Task: estimate the r2SCAN+rVV10 result for Ba2YAlS5 (Cmc21).
Answer: RMS atomic displacement (Ba, a axis, 298 K) 0.088 Å, rms displacement of Ba along the b axis at 298 K 0.113 Å, rms vibrational amplitude of barium in the c direction at 298 K 0.107 Å, RMS atomic displacement (Y, a axis, 298 K) 0.081 Å, rms displacement of Y along the b axis at 298 K 0.097 Å and rms vibrational amplitude of yttrium in the c direction at 298 K 0.096 Å

Q: What does r²SCAN give for HfCaTeO6 (P-31c, trigonal)?
A: The dimensionless Fröhlich coupling strength for electrons is 2.55, the polaron binding energy for electrons is 169 meV, the polaron-renormalized electron effective mass is 1.2 mₑ and the mean longitudinal optical phonon energy is 65 meV.